{"compound": "gaseous MnCp(C2H4)(CO)2⁺", "system": "doublet, cation of: dicarbonyl(cyclopentadienyl)(ethylene)manganese", "method": "ωB97X-D3(BJ)", "Mn Hirshfeld charge [e]": 0.14, "Hirshfeld charge on the Cp ligand [e]": 0.37, "sum of Hirshfeld atomic charges over the ethylene ligand [e]": 0.23, "least positive Hirshfeld partial charge among the CO ligands [e]": 0.11, "most positive Hirshfeld fragment charge of any coordinated CO [e]": 0.15, "unpaired spin population on manganese from Hirshfeld analysis": 0.99}